Within PBEsol+DMFT, Fe3Co2Pd (P2/m) is found to have a calculated band gap of 0.00 eV.

Within PBEsol+DMFT, Co4 Cr3 Ge2 (P-3m1) is found to have a calculated band gap of 0.00 eV.